Simulation summary

monoclinic Ga2O3, As_{Ga}, on the Ga site with 6 O neighbours at a mean 2.00 Å, net spin 1 μB at charge +1 and 0 μB at charge 0, in a metastable form at charge +1 | HSE06 + one-dimensional multiphonon theory (remark: one charge is never the lowest (negative U); the host also self-traps holes; depends on where the coupling is taken; such values missed their lab check badly, and real capture can be far faster) | direct nonradiative multiphonon hole capture cross section at T = 300 K, initial charge state 0: 6.5e-22 cm² | direct nonradiative multiphonon hole capture cross section at T = 150 K, initial charge state 0: 1.5e-22 cm² | direct nonradiative multiphonon hole capture cross section at T = 450 K, initial charge state 0: 3.3e-21 cm² | nonradiative hole capture coefficient at 300 K, direct multiphonon emission, for a centre initially in charge state 0: 3.9e-15 cm³/s | Ea(σp) near 300 K, q = 0 before capture: 0.09 eV
fluorine-modified reconstructed m-HfO2(001), with O replaced by 2 F (8.5 per 100 Å²), recoil ejection of F from the surface, kick along the outward normal to the F atom, which has 3 F-Hf bonds to the surface and lies 2.54 Å below the highest atom, 1.06 nm² cell at 0 K | PBEsol on r2SCAN geometries (remark: not checked against measurements) | unrelaxed removal energy of neutral F (all atoms fixed): 7.59 eV
SiH3(NMe2) adsorbed on bare anatase TiO2(001), coverage 0.78 per nm², intact | r2SCAN+rVV10 (remark: the real surface's reconstruction is left out; the surface is metastable, as it has a lower form) | shortest bond from adsorbate N to surface Ti: 2.14 angstrom | shortest bond from adsorbate H to surface Ti: 1.84 angstrom | shortest bond from adsorbate Si to surface O: 1.66 angstrom | maximum change in Si–H bond length upon adsorption: 0.235 angstrom | maximum change in Si–N bond length upon adsorption: 0.186 angstrom | maximum change in C–N bond length upon adsorption: 0.027 angstrom
zero-bias junction of w-Al0.75Y0.25N(0001) with Ta-terminated TaC(111) on both sides, 8 cation planes thick, ordered alloy with zigzag chains of the rarer cation, rock-salt TaC strained to fit the film, abrupt single-domain model | r2SCAN+rVV10 (remark: not checked against measurements; the electrode is strained by up to 6.2%) | normalized out-of-plane polarization P/P_bulk in the middle of the film: 100 %
bare InAs(110), band of the In-Cl stretch of Cl bonded to In (one mode per cell) at the reacting site after the step HfCl4 → HfCl3* + Cl*, 1.6 nm² cell | rev-vdW-DF2 (remark: the product may have lower forms) | average length of the bonds undergoing the stretching vibration: 2.415 angstrom
amorphous ternary oxide containing indium and gallium in a mole ratio of 2 to 1, O atom (bonded to 2 In and 1 Ga; 2.95 Å from the defect) at interstitial H (charge +1; as a hydroxyl; nearest metals In at 2.6 Å, Ga at 2.6 Å, In at 2.7 Å, In at 2.8 Å and In at 3.5 Å) | LAK on r2SCAN geometries (remark: such values missed their lab check; a learned potential made the glass) | ¹⁷O quadrupolar coupling constant C_Q: 4.36 MHz
hexagonal La2O3 [P-3m1], Zr on La's site next to a vacancy of O, charge +2, spin 1/2, on the O site with 4 La at a mean 2.39 Å, about C3v symmetry | DD-PBE0 on HSE06 geometries | N↑ − N↓ summed over all La atoms: 0.65 electrons | N↑ − N↓ summed over all O atoms: 0.30 electrons | N↑ − N↓ summed over all Zr atoms: 0.05 electrons
H2O(ads) → OH(ads) + H(ads) on Ir(111) with 1.9 nm⁻² of preadsorbed hexafluoroacetylacetonate, 1.61 nm² cell, hfac: hexafluoroacetylacetonate | harmonic transition-state theory on RPBE//rev-vdW-DF2 (remark: the layer rearranges into a higher form than its reference, and a lower one may exist; any barrier to entering the layer is left out) | log10(reaction probability per collision from the gas) at 300 °C, site blocking by the layer ignored: -12.8
clean (110) surface of molybdenum, C atom (bonded to 2 H, C and Si) of intact adsorbed Si(nPr)(OMe)3, coverage 0.65 per nm² | r2SCAN+rVV10 (remark: at best metastable, as a reacted form is lower) | r(C-H): 1.10 angstrom | interatomic distance between bonded C atoms: 1.54 angstrom | r(C-Si): 1.86 angstrom | height h above the top non-H atom of the adsorbate-free slab: 4.8 angstrom
RhCl(CO)2* ⟶ RhCl(CO)* + CO* on Al/Rh-terminated RhAl(110) with an Cl areal density of 5.9 atoms per nm², 1.01 nm² cell | harmonic transition-state theory on r2SCAN+rVV10//rev-vdW-DF2 (remark: the same calculation in rev-vdW-DF2 missed its lab check on clean surfaces' barriers; may be too fast, as any rise to the separated fragments isn't counted) | log10(reaction probability per collision from the gas) at 300 °C, site blocking by the layer ignored: 0.0
α-phase Al2O3(0001) surface after hydroxylation, with an areal density of bridging OH of 15.3 nm⁻², reaction O-AlEt2* + O3 → O-AlEt(OOOEt)* (oxidant's insertion; following O-H* + AlEt3 → O-AlEt2* + C2H6; the grafted Al is bonded to one O and one OH of the surface), 1.37 nm² cell | rev-vdW-DF2//r2SCAN+rVV10 (remark: not checked against measurements; an electron probably moves on adsorption; the surface has already gained unpaired spins) | adsorption energy before reaction, E(adsorbed) − E(separated): -1.32 eV
Ru(0001) with one fcc-bound H atom per top-layer Ru atom, C atom (in C8H23N2Si; bonded to 3 H and C; 3.9 Å above the adsorbate-free surface's top heavy atom; one of 2 alike) of reacted SiH2(NEt2)2 (turned into C8H23N2Si (with H from the slab, on Ru)), coverage 0.63 per nm² | RPBE ΔSCF on r2SCAN+rVV10 geometries (remark: its lab check passed, but had no case like this; other products may be lower; the hole is probably overscreened in this small cell) | C 1s BE (vs. EF, one-point calibration to experiment): 284.94 eV
amorphous Ga-Zn oxide (Ga:Zn = 1:5), Zn atom (bonded to 4 O at 1.89 to 2.01 Å), defect-free, quenched sample 3 | DFT (r2SCAN) (remark: such values missed their lab check; a learned potential made the glass) | ⁶⁷Zn C_Q: -19.8 MHz | electric field gradient asymmetry parameter: 0.33
Mo(110)/w-Zn0.67Mg0.33O(0001)/Mo(110) capacitor in short circuit, 8 cation planes thick, ordered alloy with zigzag chains of the rarer cation, bcc Mo strained to fit the film, single domain | PBEsol on r2SCAN+rVV10 geometries (remark: the same calculation in r2SCAN+rVV10 missed its lab check; the electrode is strained by up to 5.3%; an interface reacted; carriers spilled into the film in r2SCAN+rVV10, so barriers and fields reflect a pinned band edge, not the interface; includes any change in the interface's bonding) | n-type SBH difference between polarization states (away from minus toward the electrode): -0.52 eV
surface decomposition of SiH2Br* to SiHBr* + H* on the Si termination of Mo5Si3(110) | rev-vdW-DF2 (remark: this method missed its lab check) | transition-state energy relative to the adsorbed reactant: 0.76 eV
the reaction SiH3Cl* → SiH2Cl* + H* on Co/Si-terminated CoSi(100) precovered with 1.9 (Cp) per nm², 1.56 nm² cell | optB88-vdW//rev-vdW-DF2 (remark: not checked against measurements; it may split as it lands) | reaction energy relative to isolated adsorbed species, without coadsorbate interactions: -0.02 eV
amorphous ternary oxide containing gallium and zinc in a mole ratio of 2 to 1, Ga atom (bonded to 4 O; 3.98 Å from the defect) at interstitial H (charge +1; as a hydroxyl; nearest metals Ga at 2.4 Å, Zn at 2.5 Å, Ga at 2.5 Å, Ga at 2.6 Å and Zn at 3.3 Å) | LAK on r2SCAN geometries (remark: such values missed their lab check; a learned potential made the glass) | ⁷¹Ga QCC (C_Q): -15.0 MHz
Al2MgO4 spinel, Mn_{Mg} | r2SCAN with HSE06 band edges (remark: less sure for a partly filled d or f shell; the host's gap may be too narrow; this method missed its lab check) | charge-state transition level (+2/+1) referenced to the VBM: 1.41 eV | charge-state transition level (+2/+1) under the CBM: 5.77 eV | charge-state transition level (+1/0) referenced to the VBM: 2.42 eV | charge-state transition level (+1/0) under the CBM: 4.76 eV
reaction AlH3(N(CH3)3)* → AlH3* + N(CH3)3* on Al-terminated Al3Ti(110) precovered with 17.9 Ti per nm², 1.4 nm² cell | harmonic transition-state theory on RPBE//rev-vdW-DF2 (remark: the program warned about an electronic state; an adsorbed state may be short-lived; it may split as it lands; the surface itself rearranges; may be too fast, as any rise to the separated fragments isn't counted; further bonds break past the saddle) | log10 of the forward rate coefficient in s⁻¹ at 200 °C: 9.3 | log10 of the forward rate coefficient in s⁻¹ at 300 °C: 10.2 | log10 of the forward rate coefficient in s⁻¹ at 400 °C: 10.8
amorphous In-Ga-Zn oxide (In:Ga:Zn = 10:1:1), In atom (bonded to 5 O; 3.59 Å from the defect) at an O vacancy (charge +2; the missing O was bonded to 2 In and 1 Ga; nearest metals Ga at 1.3 Å, In at 2.4 Å, In at 2.5 Å, Zn at 2.9 Å and In at 3.3 Å) | LAK on r2SCAN geometries (remark: such values missed their lab check, which had only other elements; a learned potential made the glass; includes a lasting rearrangement of the glass) | quadrupole coupling constant C_Q of ¹¹⁵In: 191 MHz
BN [F-43m], Rh on B's site | G₀W₀@r2SCAN + r2SCAN relaxation energies (remark: less sure for a partly filled d or f shell; an unsure finite-size correction; the host's gap may be too narrow; not converged with the cell's size; not checked against measurements) | charge-state transition level (+2/+1) referenced to the VBM: 1.55 eV
the aqueous equilibrium [Co(C10H13N2O8)(H2O)]⁻ ⇌ [Co(C10H12N2O8)(H2O)]²⁻ + H⁺, ligand, in any protonation state: ethylenediaminetetraacetate | ωB97M-V/SMD//B3LYP-D4 with no outer waters and a literature proton hydration energy (remark: this method missed its lab check; the method's mean absolute error on like measurements is 4.1 log units) | pKa (25 °C): 1.5 | ΔrG⦵(25 °C): 8.8 kJ mol⁻¹
perovskite BaZrO3 supercell of 8 formula units with 2 Ba replaced by Y and another 1 Ba removed, lowest arrangement found, stress-free, space group Pmm2 | DFT (PBEsol) (remark: not checked against measurements) | lowest optical phonon frequency ω(Γ) for the 39-atom cell with no LO-TO correction: 62 cm⁻¹ | maximum zone-center optical frequency ω_max for the 39-atom cell excluding LO-TO splitting: 777 cm⁻¹
Ge(100)-(2×1) with one OH and one H coadsorbed on each dimer in a non-alternating arrangement along the row, Zn atom (in C2H5Zn; bonded to C, and to 2 O of the surface) of the adsorbed product of the step O-H* + ZnEt2 → O-ZnEt* + C2H6, coverage 0.78 per nm² | HSE06 ΔSCF on r2SCAN+rVV10 geometries (remark: its lab check passed, but had no case like this; its calibration, in a metal, may not carry over; the product may have lower forms) | Zn 2p3/2 core ionization energy (relative to the vacuum level of the surface with no adsorbate, calibrated using one experimental peak): 1026.66 eV